DFT results

O interstitial near the amorphous HfO₂/amorphous In₃GaZn₂O₈ interface, 5.4 Å into the amorphous In3GaZn2O8 from interface 2, bonded to 2 O at charge +2, bonded to 2 In + 1 Zn at charge -2 / HISS (remark: one site in one model; a metastable level in HSE06; its depth differs with its charge; the same calculation in HSE06 missed its lab check) / thermodynamic charge-state transition energy (+2/+1) measured from the valence band top of amorphous In₃GaZn₂O₈ 1.29 eV / thermodynamic charge-state transition energy (+1/0) measured from the valence band top of amorphous In₃GaZn₂O₈ 1.00 eV
nitrogen on the oxygen site near the interface of a-Al₂O₃ on a-In₃GaZn₂O₈, 0.1 Å into the amorphous In3GaZn2O8 from interface 1, at a site bonded to 1 Al + 1 Ga + 1 In / HISS (remark: one site in one model; includes a wider rearrangement of the stack; not converged with the cell's size; an unsure charge correction; its depth differs with its charge; the same calculation in HSE06 missed its lab check) / thermodynamic charge-state transition energy (+5/+4) measured from the valence band top of amorphous In₃GaZn₂O₈ 1.48 eV